DFT results

According to r²SCANh, LuO(OH) (Pnma) has a magnetization M of 0.0 Bohr magnetons per atom.
At the r²SCAN+rVV10 level, Ba2AsCl (R-3m) shows a heat of formation of -2.0 eV per atom.
According to DFT (PBE), NaAlSn$_5$ (P1) has a V/N of 33 A^3/atom.
According to DFT (r2SCAN), LiRhH3 (Pm-3m) has a D$_{calc}$ of 4.78 g/cc, a decomposition energy ΔE$_d$ (compound minus competing phases) of -53 meV per atom, an E$_{coh}$ of 3.17 eV per atom and a density of states at the Fermi energy of 0.12 per eV per atom.
According to r²SCAN+U, KAgVF$_7$ (Imma) has a heat of formation of -2.6 eV per atom.
At the r²SCAN+U+rVV10 level, Cs$_2$MnPdCl$_6$ (I4/mmm) shows a magnetization M of 0.0 Bohr magnetons per atom.
According to DFT (PBE), Cr$_2$TaO$_6$ (P4$_2$/mnm) has a magnetization M of 0.6 Bohr magnetons per atom.
According to DFT (r2SCAN), Rb2DyCuSe3 (P63/mmc) has a D$_{calc}$ of 5.25 g/cc and a decomposition energy ΔE$_d$ (compound minus competing phases) of 20 meV per atom.
At the r²SCAN+U level, MoSeO$_5$ (Cm) shows a heat of formation of -1.4 eV per atom.
At the DFT (PBE) level, LaIr2BeB (Fdd2) shows a V/N of 16 A^3/atom.
According to hybrid DFT (HSE06), Mg$_3$PoSe$_2$ (Imm2) has a calculated direct band gap of 2.15 eV.
According to DFT (r2SCAN), spinel CdIn$_2$Se$_4$ has a heat of formation of -0.7 eV per atom.